Simulation summary

free-standing (110) slab of polar orthorhombic (Pca21) ZrO2 with 5 cation layers, polar axis [001], no adsorbates; r2SCAN+rVV10 (remark: not checked against measurements); mean QTAIM charge of the cations in cation plane 1 from the surface with the higher vacuum level 2.59 e; mean QTAIM charge of the cations in cation plane 2 from the surface with the higher vacuum level 2.66 e; mean QTAIM charge of the cations in cation plane 3 from the surface with the higher vacuum level 2.68 e; mean QTAIM charge of the cations in cation plane 4 from the surface with the higher vacuum level 2.67 e; mean QTAIM charge of the cations in cation plane 5 from the surface with the higher vacuum level 2.59 e
free-standing (001) slab of polar orthorhombic (Pca21) HfO2 with 6 cation layers, polar axis along c, uptake of 3 H2O per face per 26 Å² cell, face polarity as cut; r2SCAN+rVV10 (remark: not checked against measurements; the film left that phase as it relaxed, and what it became depends on the search); layer-averaged cation Bader charge (cation layer 1, numbered from the positive face of the polarisation) 2.66 e; layer-averaged cation Bader charge (cation layer 2, numbered from the positive face of the polarisation) 2.65 e; layer-averaged cation Bader charge (cation layer 3, numbered from the positive face of the polarisation) 2.65 e; layer-averaged cation Bader charge (cation layer 4, numbered from the positive face of the polarisation) 2.65 e; layer-averaged cation Bader charge (cation layer 5, numbered from the positive face of the polarisation) 2.65 e; layer-averaged cation Bader charge (cation layer 6, numbered from the positive face of the polarisation) 2.66 e
free-standing (011) slab of polar orthorhombic (Pca21) Hf0.5Zr0.5O2 with 8 cation layers, polar axis c, Hf and Zr in alternate planes, at +1.5% biaxial strain, with 1 × (OH⁻ added on the positive face and H⁺ added on the negative face) per 39 Å² cell; r2SCAN+rVV10 (remark: not checked against measurements); layer-averaged cation Bader charge (cation layer 1, numbered from the positive face of the polarisation) 2.62 e; layer-averaged cation Bader charge (cation layer 2, numbered from the positive face of the polarisation) 2.65 e; layer-averaged cation Bader charge (cation layer 3, numbered from the positive face of the polarisation) 2.67 e; layer-averaged cation Bader charge (cation layer 4, numbered from the positive face of the polarisation) 2.67 e; layer-averaged cation Bader charge (cation layer 5, numbered from the positive face of the polarisation) 2.67 e; layer-averaged cation Bader charge (cation layer 6, numbered from the positive face of the polarisation) 2.67 e